r²SCAN+U shifted to the HSE06 gap run on K2VO(P2O7) [P4bm] finished: refractive index at 589 nm (E ⊥ c) = 1.60, refractive index at 589 nm for light polarized along c = 1.70
HSE06 hybrid DFT run on Ce2NBr [P6_3/mmc] finished: computed E_gap = 0.00 eV
r²SCAN + SOC run on Na2Zn3(SeO3)4·2H2O [C2/c] finished: SOC-induced valence-band spin splitting = 0.00 meV, valence-band spin-splitting coefficient α = 0.00 eV Å, SOC-induced conduction-band spin splitting = 0.00 meV, CB spin-splitting coefficient α = 0.00 eV Å
r2SCAN meta-GGA run on Ni6GeSi [P4/mmm] finished: average Bader volume of Ni = 10.4 Å3, average Bader volume of Ge = 12.5 Å3, average Bader volume of Si = 10.9 Å3